BaFeTeO6 (P312), neutral Te interstitial, 27-atom cell by PBEsol+DMFT => largest lasting moment of a d shell in the paramagnet 4.650 μB, largest instantaneous moment of a d shell 4.685 μB
NiSi4Ti2Zr (Pm), tungsten substituting for zirconium, 1 out of 4 by HISS (remark: doubtful: the average over energy may be far from the value at the Fermi level itself, and can even change the other way) => density of states within about 0.4 eV of the Fermi level 0.362 states/eV per atom
PdSbSr, thin (11-20)-oriented layer, slab thickness of about 9 Å, indexed in the ordered cell, Sb atoms nearest the surface replaced with Bi by DFT-PBEsol => mean distance to the nearest neighbour 2.803 Å, height between the outermost atoms 7.585 Å, distance from a replaced site to the nearest atom of the rest of the film 2.684 Å
AlCo2Si (P21) by r2SCAN+rVV10 (remark: doubtful: it includes the strain energy of another functional's geometry) => energy of mixing from CoSi and CoAl in the P213 structure -75.26 meV/atom
Ga2In3Mg4, thin (110)-oriented layer, slab thickness of about 8 Å, indexed in the ordered cell, In atoms nearest the surface replaced with Hg by MS1 => calculated band gap 0.00 eV
Pt2Se10Sn2Ti (C2/m), 2D form, 1 monolayer by r2SCAN+D3(BJ) => cleavage energy 0.35 J/m2
CdCu2SSiTe3 (Pc) by DFT-HSE06 => calculated band gap 1.36 eV
ordered ZrIn0.5Al0.5 (P4/mmm) by PET-OMAD-S (machine-learned potential) => volume 20.0 Å³/atom
Al4CrHf (Pmma), (001) surface, 13.1-Å-thick slab by DFT-PBEsol => magnetic moment 0.23 μB/atom
Co3PtPd2 (C2/m), (100) surface, 5.5 Å film by PBEsol+DMFT => calculated band gap 0.00 eV
IrOY3 (Cmcm) by SevenNet-l3i5 (machine-learned potential) => lowest optical phonon at the zone centre (negative if imaginary) 49.48 cm⁻¹
ReS2Se6W3 (Pm) by DFT-r2SCAN => density of states within about 0.4 eV of the Fermi level 0.196 states/eV per atom